{"compound": "hexagonal GaNbC2", "space_group": "No. 186", "system": "neutral V_Ga defect, supercell size: 32 atoms, reference: pure elements", "method": "PBE+rVV10L", "remark": "doubtful: it includes the strain energy of another functional's geometry", "energy of formation [eV]": 4.63}
{"compound": "tetragonal ordered Ge0.5Si2.5N4", "space_group": "No. 82", "system": "neutral Li_i defect, supercell size: 28 atoms, reference: pure elements", "method": "SevenNet-0 (machine-learned potential)", "energy of formation [eV]": 1.75}